Calculated properties

[PBEsol] AuCu2Sn (001) surface in No. 63, film thickness 8.8 Å: average nearest-neighbor distance ⟨d_NN⟩ = 2.679 Å, slab thickness between the outermost nuclei = 6.936 Å, min. internuclear distance = 2.640 Å
[GLLB-SC] ZnTe in No. 186: calculated energy band gap = 2.1 eV [measured: ZnTe (cubic, F-43m): band gap 2.25 eV (300 K)]
[PBEsol] Zn3CdSe2S2 in No. 6: ρ_calc = 4.975 g/cm3, average nearest-neighbor distance ⟨d_NN⟩ = 2.372 Å, unit cell dimension a = 6.522 Å, lattice parameter b = 3.958 Å, unit-cell parameter c = 6.860 Å, lattice parameter β (conventional cell) = 90.22 degrees
[r2SCAN] HfMoAs4 (010) surface in No. 8, film thickness 6.7 Å (remark: doubtful: it includes the strain energy of another functional's geometry): specific surface energy = 1.5 J/m2